Computed values

Within DFT (PBE), GaAl2N3 (space group Cm) (-1.2% uniaxial strain along [100]) is found to have an effective mass of electrons of 0.26 m_0.
Within DFT (PBEsol), orthorhombic Pb₃ZrTi₂O₉ (space group Pmm2) (remark: doubtful) is found to have an orientationally averaged effective hole mass (harmonic average) of 0.506 m_0.
Within PET-MAD-S 1.6 (machine-learned potential), trigonal ordered HgS₀.₅Se₀.₅ (space group P3m1) is found to have a compression modulus of 50 GPa.
Within hybrid DFT (HSE06), Sc2Ge2Te5 (space group P-3m1) (+1.6% biaxial strain in the (10-10) plane) is found to have a theoretical min. direct gap of 1.106 eV.
orthorhombic BaZnOS (space group Cmcm) (ε = -3% along [100], all other strain components zero) was studied in DFT (r2SCAN), where its mean nearest-neighbour (NN) spacing equals 2.267 Å, its shortest S–X distance (X in the first shell) equals 2.288 Å and its maximum distance from S to its first-shell neighbors equals 2.288 Å.
Within DFT (r2SCAN), rhombohedral ordered CdSe₀.₅Te₀.₅ (space group R3m) is found to have a density of 5.601 g/cc, a mean nearest-neighbour (NN) spacing of 2.703 Å, an a-axis lattice constant of 4.488 Å, a c-axis length of 21.99 Å and a minimum nearest-neighbour distance for Cd of 2.653 Å.
monoclinic ordered Sn₀.₃Ge₀.₄Si₀.₃ (space group Cm) (+3% (112̄0) biaxial strain) was studied in PET-MAD-S 1.6 (machine-learned potential), where its cell volume per atom equals 26.6 Å^3/atom.
Cu3MnSb2 (space group P4mm) was studied in PW91, where its density of electronic states g(E) within roughly 0.2 eV on either side of the Fermi level equals 0.396 states/eV per atom, its spin polarization near EF equals -15.57 % and its largest local magnetic moment (spin contribution) equals 3.492 Bohr magnetons.
Within PET-OMat-S (machine-learned potential), orthorhombic TiNbCo₄Al₂ (space group Pmm2) (+2% strain applied along the [001] axis) is found to have a cell volume per atom of 13.1 Å^3/atom.
orthorhombic PdNiSi₂ (space group Pmc2₁) (+1% (100) biaxial strain) was studied in MACE-MPA-0 (machine-learned potential), where its cell volume per atom equals 13.4 Å^3/atom.
Within SCAN, HfSnS4 (space group Imma) is found to have a theoretical bandgap of 0.61 eV.
Within DFT (LDA), trigonal ZrTe₂ (space group P3̄m1) is found to have a compression modulus of 38 GPa.